Simulation summary

the aqueous cleavage of the Ge-Si bond of GeH(SiH3)(OH)-SiH3 (a cluster model of SiGe) by water (helped by H3PO4), 3 further explicit waters, etchant at 1 mol/L, direct path with no adduct; LC-ωPBE-D3(BJ)/SMD//B3LYP-D4 (remark: this method missed its lab check; in ωB97M-V/SMD it lies below a neighboring minimum, so is no barrier from that side); free energy of the hydrogen-transfer transition state TS2 with respect to the isolated reactants at 25 °C 173.7 kJ mol⁻¹; free energy of the third transition state (2 hydrogen transfers) relative to the isolated reactants at 25 °C 167.1 kJ mol⁻¹
the aqueous cleavage of the Si-N bond of Si(NHSiH3)(NH2)2-NHSiH3 (a cluster model of silicon nitride) by water (helped by NH3), 3 further explicit waters, etchant at 1 mol/L, associative path; ωB97M-V/SMD//B3LYP-D4 (remark: this method missed its lab check; in ωB97M-V/SMD it lies below a neighboring minimum, so is no barrier from that side); ΔG(TS2, 2 H transfers) vs. separated reactants at 25 °C 64.1 kJ mol⁻¹; Gibbs free energy of the fourth transition state (Si-N bond cleavage) relative to the separated reactants at 25 °C 35.0 kJ mol⁻¹
aqueous-phase oxidation of InCl₂(H₂O)-SbH₂ (a model cluster for InSb) with Br₂ at the In-Sb bond, multistep oxidation in 1 M etchant with 3 extra explicit solvent waters; ωB97M-V/SMD//B3LYP-D4 (remark: this method missed its lab check; the vibrations don't confirm a saddle; includes the metal's uptake of water; the metal may hold too few waters); relative free energy of TS2 at 25 °C (In-Sb cleavage, separated reactants taken as zero) -164.2 kJ mol⁻¹
H₃PO₄-induced splitting of Si(CH₃)(OH)₂-NHSiH₃ (SiCN model cluster) at its Si–N bond with H₃O⁺ as co-reactant under aqueous conditions, with 3 extra water molecules treated explicitly, 1 mol L⁻¹ preassembled etchant, via an associative pathway; ωB97M-V/SMD//B3LYP-D4 (remark: this method missed its lab check; in ωB97M-V/SMD it lies below a neighboring minimum, so is no barrier from that side); relative free energy of TS2 at 25 °C (Si-N cleavage, separated reactants taken as zero) 11.7 kJ mol⁻¹
aqueous H₂O₂ oxidation, with HF participating, of the Ge–Si bond in a cluster mimicking SiGe (Ge(OH)₃-SiH₃), 3 additional explicit water molecules, 1 M preassociated etchant, stepwise oxidation; ωB97M-V/SMD//B3LYP-D4 (remark: this method missed its lab check; no saddle was found, so a constrained structure stands in for it); relative free energy of TS2 at 25 °C (Ge-Si cleavage, separated reactants taken as zero) 15.1 kJ mol⁻¹
the aqueous cleavage of the As-O bond of As(OH)2-OAs(OH)2 (a cluster model of the native oxide of a III-V compound of As) by OH⁻, 3 further explicit waters, etchant at 1 mol/L, associative path; PBE0-D3(BJ)/SMD//B3LYP-D4 (remark: this method missed its lab check; no saddle was found, so a constrained structure stands in for it; in ωB97M-V/SMD it lies below a neighboring minimum, so is no barrier from that side); relative free energy of TS2 at 25 °C (As-O cleavage, separated reactants taken as zero) 29.8 kJ mol⁻¹
aqueous-phase oxidation of In(OH)₂(H₂O)-SbH₂ (a model cluster for InSb) with Br₂ at the In-Sb bond, multistep oxidation in 1 M etchant with 3 extra explicit solvent waters; PBE0-D3(BJ)/SMD//B3LYP-D4 (remark: this method missed its lab check; no saddle was found, so a constrained structure stands in for it; in ωB97M-V/SMD it lies below a neighboring minimum, so is no barrier from that side; includes the metal's uptake of water; the metal may hold too few waters); Gibbs free energy change ΔG on going from the separated reactants to the second TS (Sb–O bond formation) at 25 °C -178.0 kJ mol⁻¹
breaking of the silicon-silicon bond in Si(SiH₃)F₂-SiH₃ (a molecular model of silicon) by the OH⁻ ion in water, 6 additional explicit H₂O, etchant at 1 mol L⁻¹, associative reaction path; LC-ωPBE-D3(BJ)/SMD//B3LYP-D4 (remark: this method missed its lab check; the vibrations don't confirm a saddle); ΔG(TS2, Si–Si cleavage) vs. separated reactants at 25 °C 0.1 kJ mol⁻¹